Calculated properties

hydroxylated m-HfO₂(001) at a bridging OH coverage of 7.6 nm⁻², surface Hf atom (bonded to 6 O, and to N of the adsorbate; 1.0 Å below the adsorbate-free surface's top heavy atom) beside intact adsorbed HfCp(NMe2)3, 0.95 nm⁻² coverage
functional: PBEsol ΔSCF on r2SCAN+rVV10 geometries
remark: its lab check passed, but had no case like this; partly dissociated, with a bond stretched by over 18%; its calibration, in a metal, may not carry over; at best metastable, as a reacted form is lower; less sure for a transition metal in a compound
EB(Hf 4f7/2) (adsorbate-free surface E_vac = 0, calibrated to one experimental line): 21.03 eV